Computed values

| Crystal | Space group | System | Method | Remark | Result |
|---|---|---|---|---|---|
| oxygen interstitial (O_i) in low-density amorphous InGaZnO4, density 5.53 g/cc | - | at a site where it rests at charge 0 as a peroxide ion, with O bonded to Ga at 1.94 Å, In at 2.19 Å, and O bonded to Ga at 2.02 Å, In at 2.14 Å, Fermi level at the conduction band minimum, against ½O2 | DFT (r2SCAN) | a learned potential made the glass; not checked against measurements, and a related check on crystals missed; a single hole may be bound too weakly; one site in one model | ΔE_f (charge -1) -0.10 eV |
| alpha-gallium mononitride | - | Ca-Be pair (Ca_Ga–Be_Ga), in its lowest form at each charge | hybrid DFT (HSE06) | not checked against measurements | formation energy change ΔE_form of the defect in charge state 0 for a -1.5% hydrostatic change in cell volume 72 meV; formation energy change ΔE_form of the defect in charge state 0 for a +1.5% hydrostatic change in cell volume -83 meV; change in defect formation energy at -2% biaxial strain in the (001) plane for charge state 0 92 meV; change in defect formation energy at +2% biaxial strain in the (001) plane for charge state 0 -225 meV; ΔE_form (-1% strain, uniaxial stress ∥ [100], q = 0, most stable orientation) -54 meV; ΔE_form (+1% strain, uniaxial stress ∥ [100], q = 0, most stable orientation) -72 meV |
| perovskite BaZrO3 with 1 Zn for Zr and 2 Ta for Zr in 8 formula units | - | lowest arrangement found, stress-free, space group P4/m, pseudocubic axes a ≤ b ≤ c | DFT (LDA) | the same calculation in PBEsol on the r2SCAN+rVV10 structure missed its lab check | ε_∞,aa 5.00; electronic dielectric constant ε_∞ along b 4.96; optical-frequency dielectric constant for E ∥ c 4.96 |
| nickel disilicide | Fm-3m | hydrogen trapped by the silicon vacancy, H next to 1 Ni and 1 Si | DFT (r2SCAN) | - | H vibrational energy ħω (lowest of three modes, frozen host lattice) 72 meV; H vibrational energy ħω (middle of three modes, frozen host lattice) 122 meV; highest of the three localised-mode energies of hydrogen (frozen host) 187 meV |
| hexagonal lanthanum sesquioxide | - | vacancy-Y pair (V_O–Y_La), charge -1, spin 1/2, on the O site with 6 La at a mean 2.73 Å, about C1 symmetry, nucleus: La with 7 O at 2.37 to 2.91 Å, 3.73 Å from the atom with the most spin | r2SCAN on HSE06 geometries | this charge is never the stable one; the defect's images may have set the spin's place; the isotropic part lacks core polarization | ¹³⁹La isotropic hyperfine coupling constant -4.83 MHz; ¹³⁹La dipolar hyperfine term A_dip (A∥ = A_iso + 2A_dip) 3.89 MHz |
| periclase (magnesium monoxide) | - | vacancy-Ti pair (V_Mg–Ti_Mg), charge +1, spin 1/2, about Cs symmetry, nucleus: Mg with 6 O at 2.01 to 2.23 Å, 2.23 Å from the atom with the most spin | PBEsol on HSE06 geometries | HSE06, which gave the structure, may spread the hole too far | e²qQ/h for ²⁵Mg 2.45 MHz; atomic spin population (Voronoi partitioning) 0.005 electrons |
| one adsorbed Pt atom on an Mg(0001) substrate | - | - | transition-state theory on PBEsol | the same calculation in r2SCAN+rVV10 missed its lab check on barriers; the adatom is metastable, as it's lower once it enters or rearranges the surface; the prefactor is assumed, and may be tenfold off | hop frequency per pathway in the easiest direction at 25 °C 1.1e+09 s⁻¹; hop frequency per pathway in the easiest direction at 100 °C 8.1e+09 s⁻¹; hop frequency per pathway in the easiest direction at 250 °C 8.1e+10 s⁻¹; hop frequency per pathway in the easiest direction at 400 °C 3.1e+11 s⁻¹ |
| β-Si3N4(0001) with 6.0 NH2 and 6.0 NH per nm² | - | band of the Si-N stretch of NH2 bonded to Si (mixed with the motion of the slab's own bonds; 3 modes per cell) at the reacting site after the step N-H* + Hf(MeCp)2Me(OMe) → N-Hf(MeCp)2(OMe)* + CH4, 1.5 nm² cell | rev-vdW-DF2 | such values missed their lab check in r2SCAN+rVV10; the product may have lower forms | harmonic vibrational frequency (intensity-weighted average) 829 cm⁻¹ |
| 4H-carborundum | - | Si-Mg pair (Si_C–Mg_Si), 4H polytype, charge +1, spin 1/2, on the hexagonal site of Si and the quasi-cubic site of C, about Cs symmetry, nucleus: Mg with 6 C at 1.97 to 2.59 Å and 5 Si at 2.32 to 2.54 Å, part of the defect, 2.46 Å from the atom with the most spin | DD-PBE0 on HSE06 geometries | this charge is never the stable one; the isotropic part lacks core polarization | A_iso(²⁵Mg) 0.96 MHz; anisotropic ²⁵Mg hyperfine coupling constant b (A∥ = a + 2b) -0.29 MHz |
| amorphous In-Ga-Zn oxide (In:Ga:Zn = 2:3:1) | - | O atom (bonded to 2 In and 1 Ga; 3.76 Å from the defect) at an O vacancy (charge +2; the missing O was bonded to 1 In and 2 Ga; nearest metals Ga at 2.2 Å, In at 2.2 Å, Ga at 2.8 Å, Zn at 3.0 Å and In at 3.1 Å) | LAK on r2SCAN geometries | such values missed their lab check; a learned potential made the glass | C_Q(¹⁷O) 4.62 MHz |
| amorphous 1:2:1 indium-gallium-zinc oxide | - | Zn atom (bonded to 5 O; to 4 O without the defect; 2.99 Å from the defect) at an O vacancy (charge +2; the missing O was bonded to 2 In and 1 Ga; nearest metals Ga at 2.4 Å, In at 2.4 Å, In at 2.4 Å, Zn at 3.0 Å and In at 3.6 Å) | LAK on r2SCAN geometries | such values missed their lab check; a learned potential made the glass | C_Q(⁶⁷Zn) -22.1 MHz |
| V_O with added Cl near the a-HfO2/a-SiO2 interface | - | 5.5 Å into the amorphous HfO2 from interface 1 | TASK | one site in one model; one charge is only metastable; the glass itself may hold the carrier; includes a wider rearrangement of the stack; the same calculation in HSE06 missed its lab check | thermodynamic transition level ε(+3/+1) relative to the valence band maximum of amorphous HfO2 -0.05 eV |
| CH3CH2OH adsorbed on Ru(0001) precovered with 4.9 C2H5 per nm² | - | 1.02 nm² cell | rev-vdW-DF2 | this method missed its lab check on clean surfaces; the layer has a lower arrangement that the search missed; the search may have missed a lower arrangement of the layer | adsorption energy E_ads (negative = bound) -0.62 eV; change in adsorption energy relative to the clean surface (positive = weaker binding) 0.21 eV |
| hydroxylated bixbyite In2O3(111) with 3.4 bridging OH/nm² | - | reaction OH* + H2S → SH* + H2O (surface group's replacement), 1.78 nm² cell | rev-vdW-DF2//r2SCAN+rVV10 | not checked against measurements | reactant adsorption energy (negative if bound) -0.52 eV |
| amorphous 1:3:2 indium-gallium-zinc oxide | - | O atom (of those within 4 Å) whose 1s level changes most at an O vacancy (charge +2) | DFT (r2SCAN) | such values missed their lab check; a learned potential made the glass; some sites include a lasting rearrangement of the glass | ¹⁷O C_Q magnitude (mean of 33 sites) 4.31 MHz; smallest magnitude of C_Q = e²qQ/h for ¹⁷O among 33 sites 1.90 MHz; upper end of the range of ¹⁷O C_Q magnitudes across 33 sites 7.03 MHz; variability (1 SD) in the magnitude of the ¹⁷O QCC (C_Q) across 33 sites 1.36 MHz |
| Ru(C6H18N4)(H2O)2³⁺ (aq) | - | octahedral, doublet, ligand bound by 4 amine N; ligand, in any protonation state: triethylenetetramine | B3LYP-D4/C-PCM with no outer waters | - | shortest interatomic distance from Ru to the ligand's amine N 2.076 Å; longest Ru–N bond to the ligand's amino group 2.119 Å; length of the Ru–O(aqua) bond 2.111 Å |
| gaseous SeMe(NHMe) | - | name: methyl(methylamido)selenium | G0W0@ωB97X-D3(BJ)//ωB97X-D3(BJ) | - | vertical ionization energy from occupied level 1 (counted from the HOMO, degenerate levels as one) 8.5 eV; vertical ionization energy from occupied level 2 (counted from the HOMO, degenerate levels as one) 9.4 eV; vertical ionization energy from occupied level 3 (counted from the HOMO, degenerate levels as one) 11.4 eV; vertical ionization energy from occupied level 4 (counted from the HOMO, degenerate levels as one) 13.2 eV; vertical ionization energy from occupied level 5 (counted from the HOMO, degenerate levels as one) 14.4 eV; vertical ionization energy from occupied level 6 (counted from the HOMO, degenerate levels as one) 14.5 eV |
| Mn diffusion along the coincidence interface of Ru(0001) with β-Si3N4(0001) | - | matched at 25:3 surface cells, rotated by 30°, Si3N4 strained by 2.6% and 2.6% | DFT (r2SCAN) | this method missed its lab check; an idealized interface | Mn–V pair migration energy along [2-1-10] (Ru sites) 2.39 eV; Mn–V pair migration energy along [01-10] (Ru sites) 2.39 eV; energy barrier for Mn interstitial or interstitialcy migration along [2-1-10] 2.63 eV; energy barrier for Mn interstitial or interstitialcy migration along [01-10] 2.63 eV |
| O vacancy near the interface of SiO2 on the polar faces of GaN | - | 6.1 Å into the amorphous SiO2 from interface 1, the Ga face, (0001), of GaN against SiO2, total charge 0, reaction: Si-Si + H2 → Si-H + H-Si | DFT (r2SCAN) | one path at one site in one model; may include a change elsewhere in the stack; not checked against measurements | E_a (forward) 1.99 eV; back-reaction barrier, E_b,rev 3.77 eV; reaction energy -1.78 eV |
| bare Ta(110) | - | surface Ta atom (bonded to 10 Ta, and to 2 C and O of the adsorbate; level with the adsorbate-free surface's top heavy atom) beside the adsorbed product of the step W(CO)5* → W(CO)4* + CO* (earlier: W(CO)6 dissociates at its bond to CO), coverage 0.81 per nm² | r2SCAN ΔSCF on r2SCAN+rVV10 geometries | its lab check passed, but had no case like this; the product may have lower forms | Ta 4f7/2 binding energy (referenced to the Fermi level, calibrated to one measured line) 22.16 eV; tantalum 4f7/2 core-electron binding energy shift (ΔCEBE) from the same level in the substrate 0.60 eV; initial-state contribution to the Ta 4f7/2 core-level shift relative to the substrate peak 0.45 eV; Ta 4f7/2 core-level shift from the substrate line (final-state part only) 0.15 eV |
| GeTe | R3m | polar rhombohedral structure, in shear on (01-1-1) along [10-11], other stresses relaxed | DFT (r2SCAN) | past the peak, where the crystal may have given way | relative change in shear-plane spacing at 4.4% shear strain -0.8 % |
| AlN | P63mc | ordered alloy with Y on 1 of 4 Al sites, wurtzite structure, neutral Al3YN4 cell of symmetry P3m1, Y fills whole (0001) planes, in shear on (10-10) along [-12-10], other stresses relaxed | DFT (r2SCAN) | the cell distorts with no load, and only one orientation of that was followed; a plane has slipped, so the cell is no longer wurtzite | volumetric strain at a shear strain of 1.4% 0.0 %; volumetric strain at a shear strain of 3.5% 0.0 %; volumetric strain at a shear strain of 7% 0.0 %; volumetric strain at a shear strain of 10.5% 0.0 %; volumetric strain at a shear strain of 14% -0.1 %; volumetric strain at a shear strain of 17.5% -0.3 % |
| gas-phase proton-transfer reaction Al(CH3)2Cl + CH3CH2OH → Al(CH3CH2O)(CH3)Cl + CH4 | - | - | ωB97X-D3(BJ) | - | reaction entropy change ΔS at 298 K and a pressure of 1 bar -30.0 J/(mol K); ΔZPE of reaction 1.2 kJ/mol |
| ZB gallium monoarsenide | - | Ti interstitial defect (Ti_i), charge +2, spin 1, about C3v symmetry, nucleus: Ga with 4 As at 2.44 to 2.49 Å, 4.7 Å from the atom with the most spin, mean of 6 alike | hybrid DFT (HSE06) | the isotropic part lacks core polarization | smallest-magnitude principal value of the ⁶⁹Ga hyperfine tensor 7.80 MHz; intermediate-magnitude principal value of the ⁶⁹Ga hyperfine tensor 7.84 MHz; gallium-69 hyperfine parameter along the principal axis of strongest coupling 9.61 MHz |
| P in place of Si at the WSi2(110) (tetragonal) / TaN(0001) (WC-type, Ta-terminated) coincidence interface | - | one solute atom per 0.71 nm², matched at 4:9 surface cells, rotated by 0.2°, TaN strained by 3.1% and 2.3% | DFT (r2SCAN) | not checked against measurements; an idealized interface, with no sites tried inside the TaN | energy of the solute at its most stable segregation site minus that on a substitutional site in bulk WSi2 -0.60 eV |
| the gas-phase reaction RuCp2 + Si(NH2)4 → Ru(NH2)Cp + Si(NH2)3(cyclo[CHCHCHCHCH]) | - | second reactant: a molecular model of an amino group; surface modeled: silicon nitride | transition-state theory with Eckart tunneling on PBE0-D3(BJ)//ωB97X-D3(BJ) | not checked against measurements; in ωB97M-V at 300 °C it's limited by the products' separation, so only an upper bound; a second search found a slower path, over a saddle | log₁₀ of the rate coefficient in cm³ molecule⁻¹ s⁻¹ at 200 °C in the high-pressure limit -43.3; log₁₀ of the rate coefficient in cm³ molecule⁻¹ s⁻¹ at 300 °C in the high-pressure limit -36.8; log₁₀ of the rate coefficient in cm³ molecule⁻¹ s⁻¹ at 400 °C in the high-pressure limit -32.9 |
| a single Al adatom on Ir(111) under 1.5% of biaxial compression | - | - | DFT (PBEsol) | the same calculation in r2SCAN+rVV10 missed its lab check on metal adatoms | ΔE_ads from the free atom (negative = exothermic) -4.566 eV |
| Co(acac)3 adsorbed on Co/Si-terminated CoSi(100) precovered with 10.2 H per nm² | - | 1.56 nm² cell, acac: acetylacetonate | RPBE//rev-vdW-DF2 | the same calculation in rev-vdW-DF2 missed its lab check on clean surfaces | adsorption energy E_ads (negative = bound) 0.40 eV |
| rutile (titanium(IV) oxide) | - | Mg-Al pair (Mg_Ti–Al_Ti), charge 0, spin 1/2, about C1 symmetry, nucleus: O with 1 O at 1.33 Å, 1 Al at 1.94 Å, 1 Mg at 2.29 Å and 1 Ti at 2.63 Å, 1.33 Å from the atom with the most spin | hybrid DFT (HSE06) | a lower, rearranged state exists | ¹⁷O principal hyperfine coupling constant (smallest in magnitude) 36.0 MHz; ¹⁷O HFC principal value A_ii (second largest in magnitude) 39.1 MHz; ¹⁷O principal hyperfine coupling constant (largest in magnitude) -196 MHz; A_iso^core(¹⁷O) 63.6 MHz |
| reactant-side complex (gas-phase insertion, SiH(CH3)3 + GeH2 → CH3Si(CH3)2GeH3) | - | singlet | ωB97X-D3(BJ) | - | interatomic distance R(Si-H) for the bond cleaved during the reaction 1.56 Å; Mayer bond order for the silicon–hydrogen bond that undergoes cleavage in the reaction 0.62; distance between the Si and Ge atoms that become bonded in the reaction 3.01 Å; Si-Ge Mayer bond order (bond formed by the reaction) 0.27; distance between the Ge and H atoms that become bonded in the reaction 1.79 Å; Ge-H Mayer bond order (bond formed by the reaction) 0.32 |
| a free-standing (010) film of 6 cation layers cut from antipolar orthorhombic (Pbca) Hf0.5Zr0.5O2 | - | indexed on a 10.0 × 5.2 × 5.1 Å cell, Hf and Zr in alternate planes, with 2 HF taken up on each face per 51 Å² cell | r2SCAN+rVV10 | not checked against measurements; sensitive to the arrangement of H | average bond length d_avg of F coordinated to 2 metal atoms at the surface with lower E_vac 2.13 Å; average Bader charge of 2-fold cation-coordinated fluorine at the lower-vacuum-level surface -0.76 e; average bond length d_avg of O coordinated to 2 metal atoms at the surface with lower E_vac 1.98 Å; average Bader charge of 2-fold cation-coordinated oxygen at the lower-vacuum-level surface -1.26 e; average bond length d_avg of O coordinated to 3 metal atoms at the surface with lower E_vac 2.11 Å; average Bader charge of 3-fold cation-coordinated oxygen at the lower-vacuum-level surface -1.33 e |
| dissociation of MoOCl3* into MoOCl2* and Cl* on the Si-terminated Mo3Si(110) surface precovered with 17.7 Si atoms/nm² | - | 1.35 nm² cell | optB88-vdW//rev-vdW-DF2 | the same calculation in rev-vdW-DF2 missed its lab check on clean surfaces' barriers; the surface itself rearranges; an adsorbed state may be short-lived; the layer rearranges into a higher form than its reference, and a lower one may exist; the search may have missed a lower arrangement of the layer; only an estimate, as no saddle converged | activation barrier relative to the adsorbed reactant 0.03 eV |